## Sn₂Ag₆Sr in P4/mmm
HSE06 results
average DOS within approximately ±0.4 eV of the Fermi level: 0.253 states/eV per atom

## Ni₄PdSc in F4̄3m
r2SCAN+rVV10 results
average DOS within approximately ±0.4 eV of the Fermi level: 1.153 states/eV per atom

## MgZrIrCo in F-43m
HSE06 results
average DOS within approximately ±0.4 eV of the Fermi level: 0.188 states/eV per atom

## Sn₂CoMg₆ in P6̄2m
HSE03 results
average DOS within approximately ±0.4 eV of the Fermi level: 0.310 states/eV per atom

## Al₂Mo₃C in P4₁32, Pt_Al center, 12.5% Pt substitution
r2SCAN+SOC results
remark: doubtful: the cells may differ in a second way, such as a distortion that only some of them made, so their differences needn't come from the stated change
average DOS within approximately ±0.4 eV of the Fermi level: 0.582 states/eV per atom

## Sn₃LaBa₄O₁₂ in Im3̄m, Arᵢ⁰ center, 40-atom host supercell
HISS results
average DOS within approximately ±0.4 eV of the Fermi level: 0.361 states/eV per atom

## Cr₄NiCoS₈ in I4̄m2
r2SCAN results
remark: doubtful
average DOS within approximately ±0.4 eV of the Fermi level: 0.400 states/eV per atom
spin polarization P close to the Fermi level: 33.71 %
maximum spin magnetic moment on a single atom: 2.953 Bohr magnetons

## Al₄CuNiCo₂ in Amm2, Ga_Al center (site 1 of 2), 1-in-16 replacement
LDA results
average DOS within approximately ±0.4 eV of the Fermi level: 0.505 states/eV per atom

## CaBa₁₁Si₂₄ in R3̄m
PBEsol results
average DOS within approximately ±0.4 eV of the Fermi level: 0.534 states/eV per atom

## Ga₂Cu₂LaMg in C2/m, Heᵢ⁰ center, 24-atom host supercell
r2SCAN results
average DOS within approximately ±0.4 eV of the Fermi level: 0.458 states/eV per atom

## ZnNiCoTi in F4̄3m, Ti_Co⁰ center, 32-atom host supercell
r2SCAN results
remark: doubtful
average DOS within approximately ±0.4 eV of the Fermi level: 0.404 states/eV per atom
spin polarization P close to the Fermi level: 42.26 %
net magnetic moment of the simulation cell (spin only): 9.156 Bohr magnetons
maximum spin magnetic moment on a single atom: 1.315 Bohr magnetons

## Ni₂Mn₂Pd₂CoFe in P2/m
PBEsol results
remark: doubtful
average DOS within approximately ±0.4 eV of the Fermi level: 1.139 states/eV per atom
spin polarization P close to the Fermi level: -27.85 %
highest Γ-point phonon frequency of the simulation cell: 312.6 cm-1
maximum spin magnetic moment on a single atom: 2.775 Bohr magnetons